a single oxygen vacancy co-decorated with H and F near the amorphous HfO$_{2}$/amorphous SiO$_{2}$ heterointerface (0.3 angstroms inside the HfO$_{2}$ (amorphous) from interface 1) was studied in TASK (remark: one site in one model; the glass itself may hold the carrier; the same calculation in HSE06 missed its lab check), where its transition level above valence band of amorphous HfO2 (0/-2) equals 4.45 eV.
V_O near the a-HfO$_{2}$/a-Al$_{2}$O$_{3}$ interface (distance to interface 1 = 4.1 Å, in a-Al$_{2}$O$_{3}$, Al coordination number 3) was studied in HSE06 (remark: one site in one model; a metastable level; a nearby site is lower; a lower state of another sort isn't counted; not converged with the cell's size; a lower structure may be missing; this method missed its lab check), where its transition level above valence band of amorphous HfO2 (+2/+1) equals 4.16 eV, its transition level below conduction band of amorphous HfO2 (+2/+1) equals 1.39 eV, its transition level above valence band of amorphous Al2O3 (+2/+1) equals 4.16 eV and its transition level below conduction band of amorphous Al2O3 (+2/+1) equals 1.28 eV.